Calculated properties

Formula & Space group & Case & Theory & Remark & Result \\
\hline
trigonal WMoSSe3 & P3m1, no. 156 & - & B3LYP & - & computed direct gap Eg,dir 1.814 eV \\
tetragonal WZrNbN3 & I4mm, no. 107 & - & MACE-MPA-0 (machine-learned potential) & - & single-crystal elastic constant C44 66.55 GPa; maximum zone-centre vibrational frequency of the computational cell 623.0 cm⁻¹; Poisson's ratio (Voigt–Reuss–Hill average) 0.356; aggregate compressional wave velocity VP 6.935 km/s; transverse acoustic velocity vT in polycrystalline form 3.277 km/s; Debye temperature derived from elastic moduli 487.3 K \\
orthorhombic Al4GaInAs6 & C222, no. 21 & -1.2% (001) biaxial strain & DFT (LDA) & - & CBM effective mass 0.08 m0 \\
AuInO2 & P63/mmc & - & DFT-PBEsol & - & mean atomic volume 14.7 Å³/atom \\
trigonal AlInBN3 & P3m1, no. 156 & - & DFT-PBE & - & CBM effective mass 0.26 m0 \\
tetragonal ordered Hg0.2Zn0.8S & I-4m2, no. 119 & - & DFT-PBEsol & - & CBM effective mass 0.12 m0 \\
tetragonal Co2Al2WTi & P-4m2, no. 115 & - & AM05 & doubtful: it includes the strain energy of another functional's geometry & energy relative to the Imm2 ordering 71.45 meV atom⁻¹ \\
monoclinic TiSi2O6 & C2, no. 5 & +0.8% (001) biaxial strain & DFT-PBEsol & - & strain-induced change in total energy 0.094 meV atom⁻¹; half-trace of the in-plane stress tensor (compression negative) 0.477 GPa \\
cubic perovskite lanthanum aluminate & - & +0.8% (001) biaxial strain & DFT-PBEsol & - & CBM effective mass 0.52 m0 \\
tetragonal ordered InP0.5As0.5 & P-4m2, no. 115 & +2.4% (001) biaxial strain & revTPSS & - & strain-induced change in total energy 6.066 meV atom⁻¹; half-trace of the in-plane stress tensor (compression negative) 1.628 GPa \\
tetragonal indium vanadate & I4_1/a, no. 88 & - & DFT-PBEsol & - & CBM effective mass 1.11 m0 \\
tetragonal HgPbSTe & P4/mmm, no. 123 & - & RPBE & - & density of states within about 0.2 eV of the Fermi energy 0.379 states/eV per atom \\
rutile tin dioxide & - & -1.2% (110) biaxial strain & SevenNet-l3i5 (machine-learned potential) & - & strain-induced change in total energy 5.302 meV atom⁻¹; half-trace of the in-plane stress tensor (compression negative) -5.765 GPa \\
Cd2Zn2S3Se & P3m1 & - & Stillinger-Weber (force field) & - & single-crystal elastic constant C44 36.96 GPa; Poisson's ratio (Voigt–Reuss–Hill average) 0.265; aggregate compressional wave velocity VP 5.085 km/s; transverse acoustic velocity vT in polycrystalline form 2.875 km/s; Debye temperature derived from elastic moduli 334.4 K \\
Co2GaSn & P4/mmm & - & DFT-PBE & doubtful: the average over energy may be far from the value at the Fermi level itself, and can even change the other way & density of states within about 0.2 eV of the Fermi energy 0.433 states/eV per atom; spin polarisation in the vicinity of the Fermi level 19.07 % \\
In4PAs2Sb & R3m & - & GFN1-xTB (tight binding) & - & mean atomic volume 29.2 Å³/atom \\
monoclinic Zn2SnCaO4 & C2/m, no. 12 & - & DFT (LDA) & doubtful & hole effective mass (harmonic mean over directions) 1.399 m0 \\
InBi2SbTe6 & - & two-dimensional (2D) nanosheet, biaxially strained in plane by +1% & DFT-PBE & - & mean nearest-neighbour distance 3.047 angstrom; thickness between the outermost atoms 7.373 angstrom; smallest first-neighbour distance of antimony 2.966 angstrom; first-shell Sb bond distance (max.) 3.257 angstrom \\
orthorhombic Al3Ru2W3 & Pmm2, no. 25 & lattice parameters set to Ti3Ru2Al3 values & DFT-PBEsol & - & density of states within about 0.2 eV of the Fermi energy 0.481 states/eV per atom \\
MnCo3PbSn3 & R3 & - & DFT (r2SCAN) & - & density of states within about 0.2 eV of the Fermi energy 0.572 states/eV per atom; spin polarisation in the vicinity of the Fermi level -34.49 %; largest on-site spin moment 3.427 μ_B \\
BaBeTe2 & P3m1 & - & DFT-PBEsol & - & E_f -0.57 eV atom⁻¹ \\
cubic Co2RbKF6 & Fm-3m, no. 225 & - & PET-OMat-S (machine-learned potential) & - & arithmetic mean of the Voigt and Reuss shear moduli 33.22 GPa; VRH-averaged elastic modulus E 85.74 GPa; Poisson's ratio (Voigt–Reuss–Hill average) 0.290; aggregate compressional wave velocity VP 5.217 km/s; transverse acoustic velocity vT in polycrystalline form 2.835 km/s; Debye temperature derived from elastic moduli 387.8 K \\
cubic perovskite lead titanate & - & relaxed from Pmmm & PBEsol+U & doubtful: it includes the strain energy of another functional's geometry & energy per atom referenced to the Pm-3m structure -0.01 meV atom⁻¹ \\
trigonal Cd3Mg3SeTe5 & P3m1, no. 156 & - & GLLB-SC & - & hole effective mass (harmonic mean over directions) 0.372 m0 \\